Simulation summary

Ag2MgGeTe4(001) surface (space group #121) by RPBE → RPBE adsorption energy of H 0.85 eV
ScTaC(001) surface (space group #59) by RPBE → RPBE adsorption energy of H -0.74 eV
BiSc3Te2 (space group Immm), (010) surface, slab: large by RPBE → RPBE adsorption energy of H 0.11 eV
LaBiSe(111) surface (space group #129) by RPBE → RPBE adsorption energy of H 0.38 eV
Hf3CBi(010) surface (space group #63) by RPBE (remark: relaxed again to a b axis 10% longer than its try's) → RPBE adsorption energy of H -0.694 eV
IrCu(0001) surface (space group #166) by RPBE → RPBE adsorption energy of H -0.41 eV, ΔE_CO* (RPBE) -1.716 eV, ΔE_H* − ΔE_CO* from RPBE 1.31 eV
Pd3Te8(10-10) surface (space group #148) by RPBE → RPBE adsorption energy of H 0.278 eV, ΔE_CO* (RPBE) -0.01 eV, ΔE_H* − ΔE_CO* from RPBE 0.29 eV
PdCu6 (space group #166) by RPBE → RPBE adsorption energy of H -0.19 eV
ordered ZnSe0.875S0.125(110) surface (space group #216) by RPBE → RPBE adsorption energy of H 1.70 eV
Heusler Fe2TiAl(110) surface, slab: large by RPBE → RPBE adsorption energy of H -0.825 eV
Zr5Sb3N (space group #193) by RPBE → RPBE adsorption energy of H -0.85 eV
Ta4MoC4 (space group I4/m), (001) surface by RPBE → RPBE adsorption energy of H -0.28 eV
YCo12B6(02-21) surface (space group #166) by RPBE → RPBE adsorption energy of H -0.71 eV, RPBE adsorption energy of S -2.252 eV, RPBE adsorption energy difference E_ads(H) − E_ads(S) 1.55 eV
MnNi4Zn3(01-18) surface (space group #166), slab: large by RPBE → RPBE adsorption energy of H -0.56 eV, RPBE adsorption energy of S -2.03 eV, RPBE adsorption energy difference E_ads(H) − E_ads(S) 1.48 eV
Fe2Co2Al (space group R-3m), (01-15) surface by RPBE → RPBE adsorption energy of H -0.53 eV, ΔE_CH3* (RPBE) 0.60 eV, ΔE_H* − ΔE_CH3* from RPBE -1.14 eV
Rh3CuAl2 (space group #164) by RPBE → RPBE adsorption energy of H -0.47 eV, ΔE_OH* (RPBE) -0.16 eV